formula & space group & case & functional & remark & result & measured \\
\hline
TaTlF6 & R-3, #148 & - & DFT-HSE06 & - & theoretical band gap 6.90 eV & - \\
Au2Tm & I4/mmm, #139 & - & DFT-PBE & 4f levels left out & theoretical band gap 0.00 eV & - \\
NbTa2I7 & Immm, #71 & NSP calculation & r²SCAN+rVV10 & - & density 6.38 g/cm³; cohesive energy 3.91 eV/atom & - \\
ZrI2 & P-1, #2 & - & r²SCAN+D3 & - & energy of formation -0.98 eV/atom & ZrI2 (phase not stated): formation enthalpy = -259 kJ/mol (298 K) \\
Al2VO4(PO4) & C2 & - & r²SCAN+U & - & energy of formation -2.84 eV/atom & - \\
Mo2Ir & Cmcm & - & r²SCAN+rVV10 & - & density 14.16 g/cm³; energy above competing phases 233 meV/atom; cohesive energy 6.53 eV/atom; states at Fermi level 1.15 per eV per atom & - \\
Ba2FeRuO6 & P63mc & - & DFT-r2SCAN & - & spin polarisation of a current along its best direction 0.0 %; largest altermagnetic splitting 0.00 eV; mean altermagnetic splitting 0.000 eV; lead of the best altermagnetic order over the best other -56.9 meV per magnetic atom & - \\
Mo2WO6 & P42nm, #102 & - & r²SCAN+U & - & volume 11.7 Å³/atom & - \\
RhTi2 & I4/mcm, #140 & - & DFT-r2SCAN & - & net moment 0.00 μB/atom & - \\
SCl5F & P-43m, #215 & - & r²SCAN+D4 & - & energy of formation -0.36 eV/atom & - \\
HfCu3Cs2F12 & R-3m, #166 & - & DFT-r2SCAN & - & density 4.75 g/cm³; energy above competing phases 1 meV/atom; cohesive energy 4.44 eV/atom & - \\
Ca2SeBr2 & P-3m1, #164 & - & DFT-HSE06 & - & theoretical least direct gap 4.90 eV & - \\
K3LuI6 & C2 & - & r²SCAN+rVV10 & - & density 3.90 g/cm³; cohesive energy 3.19 eV/atom & - \\
PdCoCl4 & P2/m, #10 & - & r²SCAN+U & - & theoretical least direct gap 1.29 eV & - \\
AgMnFeCl6 & R3 & - & r²SCAN+U+rVV10 & - & net moment 0.00 μB/atom & - \\
Zn3SmK4 & P-3m1, #164 & - & DFT-r2SCAN & - & energy of formation -0.15 eV/atom & - \\
perovskite VKF3 & - & start: r²SCAN & DFT (r²SCAN) & - & band gap of the r2SCAN run from which G0W0 starts 2.28 eV & - \\
MoNaS2 & P-1, #2 & gap: HSE06, wavelength: 589, thickness: 500 & r²SCAN with independent particles and HSE06's gap, at 589 nm & - & refractive index at 589 nm 4.29; birefringence at 589 nm 2.340 & - \\
Li2FeS2O8 & P-3, #147 & - & r²SCANh & - & band gap by r2SCANh 2.88 eV; excess of the least direct gap over the band gap by r2SCANh 0.01 eV & - \\
TeAtI & Fmm2, #42 & - & r²SCAN+rVV10 & - & energy of formation 0.01 eV/atom & - \\
LaOI2 & C2/m, #12 & - & r²SCAN+rVV10 & - & volume 30.4 Å³/atom & - \\
Co2KCsO4 & P1, #1 & - & DFT-r2SCAN & - & volume 16.6 Å³/atom & - \\
GaMnCu2Te4 & I-42m, #121 & - & DFT-HSE06 & - & theoretical band gap 0.00 eV & - \\
Rh3Ni6CaLi2 & R-3m, #166 & - & DFT-PBE & - & net moment 0.28 μB/atom & - \\
Ar4CsKTe & R3m, #160 & - & DFT-r2SCAN & - & energy of formation -0.48 eV/atom & - \\
ThPb & Fm-3m & - & DFT-PBE & - & net moment 0.00 μB/atom & - \\
SnCsBr3 & P-1, #2 & - & r²SCAN+rVV10 & - & energy to give off solid Br 1.31 eV per atom; mass that the first step gives off as Br 24.4 % & - \\
Sc2Cs3Sb3 & C2/m, #12 & - & DFT-r2SCAN & - & density 4.21 g/cm³; cohesive energy 3.03 eV/atom & - \\
Ba2GaUO6 & Fm-3m & - & r²SCAN+U & - & net moment 0.00 μB/atom & - \\
Cu5Li2S5 & P3m1, #156 & - & DFT-r2SCAN & - & energy of formation -0.56 eV/atom & - \\
Ac2NiO4 & I4/mmm & - & r²SCAN+U & - & net moment 0.00 μB/atom & - \\
HoPt2Ge2 & P4/nmm & - & DFT-PBE & - & shear modulus 18.3 GPa; Young's modulus 52 GPa & - \\